Calculated properties

| Crystal | Symmetry | Case | Theory | Remark | Result |
|---|---|---|---|---|---|
| HfZrO4 | No. 7 | La-Ta pair (La_Zr–Ta_Hf), polar orthorhombic phase, Hf and Zr in alternate (001) planes, charge 0, atom: O with 1 Ta at 1.93 Å, 1 Hf at 2.24 Å and 1 Zr at 2.28 Å, 1.9 Å from the defect | r²SCAN ΔSCF | such values missed their lab check | oxygen 1s core-electron binding energy minus its value at the same site in the defect-free lattice 0.42 eV; O 1s binding energy minus its site-averaged value in the defect-free lattice 0.20 eV; initial-state O 1s binding-energy shift with respect to the corresponding site in the pristine crystal 0.57 eV; final-state contribution to the O 1s core-level shift relative to the same site in the perfect crystal -0.15 eV |
| reaction HCl + Cd(OH)(TeH)(H2O)2 → CdCl(OH)(H2O)2 + TeH2 in aqueous solution | - | in pure water, 1 M undissociated molecules, continuum solvation only | ωB97M-V/C-PCM//B3LYP-D4 | checked against only a few measurements | Δ_rG(25 °C) -9.5 kJ mol⁻¹ |
| atomic O adsorbed on Mo(321) precovered with 1.2 C6H6 per nm² | - | 1.67 nm² cell | RPBE//rev-vdW-DF2 | the same calculation in rev-vdW-DF2 missed its lab check on clean surfaces; the clean surface's cell may differ in width | ΔΔE_ads vs. clean surface (positive = weaker binding) -0.24 eV |
| interstitial Fe in OSG (SiCOH) (a quarter of bridging linkages CH2) | - | ground-state site in each structural model, averaged over models | PBEsol on r²SCAN geometries | not checked against measurements; the glass is a bond-switching model | (2+/+) charge transition level above the VBM 1.15 eV; (+/0) charge transition level above the VBM 2.40 eV; acceptor ionization energy (0/-) 3.78 eV |
| beta-Si3N4 | - | Rh interstitial (Rh_i), charge +2, spin 1/2, about Ci symmetry, nucleus: Rh with 6 N at 2.29 to 2.49 Å, part of the defect and with the most spin | HSE06 | transition-metal guests' couplings missed their lab check; the orbital term is left out, and may be large | isotropic ¹⁰³Rh hyperfine coupling a 45.8 MHz; anisotropic ¹⁰³Rh hyperfine constant b (A∥ = a + 2b) -20.5 MHz |
| shorted FeCAP made of (001)-oriented Pca21 Hf0.5Zr0.5O2 and (100)-oriented, oxygen-terminated RuO2 electrodes | - | 8 cation planes thick, ordered alloy, rutile RuO2 strained to fit the film, abrupt single-domain model, polarization counted from cubic fluorite, with 1/2 O added and 1/2 H added for each outermost cation at its top interface, polarized away from the top interface | r²SCAN+rVV10 | not checked against measurements; sensitive to spin; the film became distorted at an interface | D at the film center 28.6 μC/cm² |
| adsorbed CH3CCH on θ-CuAl2(101) with mixed Al/Cu termination | - | - | rev-vdW-DF2 | this method missed its lab check | surface binding energy of the adsorbate, E_b (negative if bound) -1.93 eV; ΔE_f [CH4(g)/H2(g) reference] 2.91 eV |
| organosilicate glass (SiCOH) with CH3/Si = 1 (Si22C22O33H66 model) | - | reaction Si-O + CH3OH → Si-OCH3 + H-O of one molecule with one Si-O bond, a single 1.63 Å bond, picked for its low product energy, between the attacked Si (bound to 4 O) and the leaving O (bound to 2 Si, bond angle 128°) | PBE0-D3(BJ) on r²SCAN+rVV10 geometries | the glass is a bond-switching model | computed HOMO–LUMO gap at Γ of the initial molecule-free cell 7.60 eV; computed cell bandgap at the Γ point with the molecule adjacent, prior to reaction 7.06 eV; computed E_g(Γ) at the transition state 7.66 eV; computed Γ-point band gap of the product supercell 7.70 eV |
| MgO | - | F-Sc pair (F_O–Sc_Mg), charge +1, spin 1/2, about C2v symmetry, nucleus: O with 5 Mg at 2.04 to 2.13 Å and 1 Sc at 2.20 Å, 2.2 Å from the atom with the most spin, mean of 2 alike | HSE06 | - | ¹⁷O isotropic hyperfine coupling constant 0.33 MHz; anisotropic part b of the ¹⁷O hyperfine interaction (A∥ = a_iso + 2b) -4.78 MHz; ¹⁷O NQCC -0.49 MHz; EFG asymmetry parameter η 0.20; net unpaired spin inside the atomic Voronoi polyhedron 0.042 electrons; site-projected net spin of p character (PAW sphere) 0.012 electrons |
| amorphous InGaZnO4 of low density (5.24 g/cm³) | - | O atom (bonded to 1 In and 2 Ga; 3.60 Å from the defect) at interstitial H (charge +1; as a hydroxyl; nearest metals Ga at 2.4 Å, In at 2.6 Å, Zn at 2.7 Å, Ga at 2.9 Å and Zn at 3.4 Å) | r2SCAN | not checked against measurements; a learned potential made the glass; without the cell's charged background, about 0.2 eV higher per unit of positive charge; with the core hole its sign may differ | initial-state ΔBE(O 1s) vs. the O mean in the defect-free film 0.27 eV; initial-state O 1s core-level binding energy shift relative to the same atom in the defect-free structure 0.03 eV |
| gallium zinc oxide (amorphous, 5 Ga per 1 Zn) | - | O atom (bonded to 3 Ga; 2.25 Å from the defect) at an O vacancy (charge 0; the missing O was bonded to 3 Ga; nearest metals Ga at 1.6 Å, Ga at 1.7 Å, Ga at 2.3 Å, Ga at 3.2 Å and Ga at 3.3 Å) | r2SCAN | not checked against measurements; a learned potential made the glass; includes a lasting rearrangement of the glass; with the core hole its sign may differ | initial-state ΔBE(O 1s) vs. the O mean in the defect-free film 0.22 eV; initial-state O 1s core-level binding energy shift relative to the same atom in the defect-free structure 0.10 eV |
| monoclinic Ga2O3 | - | F-Li pair (F_O–Li_Ga), charge +2, spin 3/2, on the Ga site with 4 O at a mean 1.84 Å and the O site with 4 Ga at a mean 2.01 Å, about Cs symmetry, nucleus: F with 1 Li at 1.79 Å and 1 Ga at 2.10 Å, part of the defect, 3.24 Å from the atom with the most spin | PBEsol on HSE06 geometries | the ground state is unsure; in a test radical the isotropic part was over 25% off the all-electron value | Fermi contact hyperfine constant for ¹⁹F -4.61 MHz; anisotropic ¹⁹F hyperfine constant b (A∥ = a + 2b) 1.71 MHz |
| the reaction AlH3(N(CH3)3)* → AlH2(N(CH3)3)* + H* on Rh(111) precovered with 1.3 hfac per nm² | - | 1.57 nm² cell, hfac: hexafluoroacetylacetonate | r²SCAN+rVV10//rev-vdW-DF2 | the same calculation in rev-vdW-DF2 missed its lab check on clean surfaces' barriers; the slab's lower magnetic state isn't used; the clean surface's value is doubtful; the clean surface's cell may differ in width | ΔE_a,app (covered − clean), with gas-phase reference states -0.54 eV |
| F/Si(100)-(2×1) with F-Si-Si-F dimers | - | etch step (*Si)2(*SiF)SiF → the surface without it + SiF2(g) (SiF2 leaving, with its neighbour's F; doped with P; P in place of a subsurface Si, two bonds from the site), simulation box with 1.18 nm² in-plane area | rev-vdW-DF2//r²SCAN+rVV10 | r2SCAN+rVV10 missed its lab check on barriers; a state is metallic, and so sensitive to the k-mesh; for the first to leave a perfect terrace; for very heavy doping, and the dopant's effect is uncertain by about 0.1 eV; the saddle may be that of another motion | energy barrier 3.28 eV; reverse barrier height (from an intermediate state) 0.85 eV; overall energy barrier (largest increase from any state to a subsequent one, including desorption) 3.62 eV |
| surface-hydroxylated m-ZrO2(-111) (4.5 OH_br/nm²) | - | surface O atom (bonded to H and Zr, and to Cl of the adsorbate; 0.9 Å above the adsorbate-free surface's top heavy atom) beside intact adsorbed Cl2, adsorbed at a surface density of 0.75 × 10¹⁴ per cm² | r²SCAN on r²SCAN+rVV10 geometries | at best metastable, as a reacted form is lower; a bond of the surface opens | ground-state Bader charge of O -1.01 e |
| MoP | No. 187 | Cl interstitial (Cl_i), p(HCl) = p(H2) = 1 bar, assuming no compound formation | r2SCAN | not checked against measurements | common logarithm of the equilibrium Cl-to-host atom ratio in solid solution at 100 °C -105.9; common logarithm of the equilibrium Cl-to-host atom ratio in solid solution at 400 °C -61.3; common logarithm of the equilibrium Cl-to-host atom ratio in solid solution at 800 °C -40.5 |
| atomic H adsorbed on Al-terminated γ-TiAl(110) precovered with 6.6 H per nm² | - | slab area 1.37 × 10⁻¹⁴ cm² per cell | optB88-vdW//rev-vdW-DF2 | the same calculation in rev-vdW-DF2 missed its lab check on clean surfaces; the layer has a lower arrangement that the search missed | energy of formation from H2(g) -0.30 eV; ΔΔE_ads vs. clean surface (positive = weaker binding) 0.24 eV |
| hexagonal BN | - | C-N pair (C_B–N_B), at the measured lattice, charge 0, spin 1/2, about C1 symmetry, nucleus: B with 3 N at 1.43 to 1.44 Å, 2.42 Å from the atom with the most spin, the higher in isotropic coupling's size of 2 such | HSE06 | in a test radical the isotropic part was over 25% off the all-electron value | ¹¹B Fermi contact term A_iso 17.1 MHz; ¹¹B anisotropic hyperfine constant b (A∥ = a + 2b) 2.77 MHz |
| amorphous In-Ga-Zn-O (In:Ga:Zn = 3:2:1) | - | In atom (bonded to 5 O at 2.06 to 2.40 Å), undefected host, quenched structure no. 6 | r²SCAN with semicore states | such values missed their lab check, which had only other elements; a learned potential made the glass | ¹¹⁵In nuclear quadrupole coupling constant (C_Q) 149 MHz |
| Hf-doped Sr5Ti4O13 (Ruddlesden-Popper phase, 1 Ti replaced per 2 formula units) | - | at zero stress, C2 phase, undistorted RP axes with a ≤ b | r²SCAN+rVV10 | this method missed its lab check; functionals disagree on whether it's polar | soft-mode frequency along the a axis 36 cm^-1; polar soft-mode frequency ω_SM along b 35 cm^-1; soft-mode frequency ω_s in the c direction 118 cm^-1; soft-mode fraction of the ionic dielectric tensor component ε_ion,aa 0.52; fractional soft-mode contribution to ε_ion along b 0.50; fraction of the c-axis ionic permittivity due to the soft mode 0.12 |
| indium gallium oxide (amorphous, 2 In per 1 Ga) | - | Ga atom (neighbours O at 1.83, 1.86, 1.88, 1.98 and 2.28 Å; nearest metal Ga at 2.88 Å; 2.76 Å from the defect) at interstitial H (charge +1; as a hydroxyl; nearest metals Ga at 2.4 Å, In at 2.6 Å, Ga at 2.7 Å, In at 2.7 Å and Ga at 2.8 Å) | r2SCAN | not checked against measurements; a learned potential made the glass; without the cell's charged background, about 0.2 eV higher per unit of positive charge; with the core hole its sign may differ | initial-state ΔBE(Ga 1s) vs. the Ga mean in the defect-free film 0.32 eV; initial-state Ga 1s core-level binding energy shift relative to the same atom in the defect-free structure 0.42 eV |
| reaction H2* → 2 H* on Si-terminated MnP-type RhSi(011) (axes b < a < c) precovered with 15.2 H per nm² | - | slab area 1.58 × 10⁻¹⁴ cm² per cell | rev-vdW-DF2 | - | stretched H–H distance of the dissociating bond in the transition state 1.38 Å; transition-state imaginary-mode wavenumber with immobile slab atoms, sign dropped 751 cm^-1; net Bader charge of the adsorbate at the transition state -0.04 e; zero-point energy contribution to the forward activation barrier 0.01 eV |
| TiSi2 | No. 63 | freestanding nanowire (growth direction [100], diameter 1.36 nm), wire stoichiometry Ti12Si24, 36 atoms in the 1D unit cell | RPBE on rescaled r²SCAN geometries | not checked against measurements | E − E_bulk per atom at 0 K 0.424 eV per atom; excess energy per unit nominal surface area at 0 K 1.59 J m⁻² |
| the reactant complex of the gas-phase reaction Ru(C2H5)Cp(CO)2 + SiCl(OSiH3)3 → Ru(C2H5)Cl(CO)2 + Si(OSiH3)3(cyclo[CHCHCHCHCH]) | - | singlet; second reactant: a molecular model of a chloride; surface modeled: silica | r²SCAN-D4//ωB97X-D3(BJ) | not checked against measurements | H(298 K) − ΣH(free reactants, 298 K) -21.4 kJ mol⁻¹ |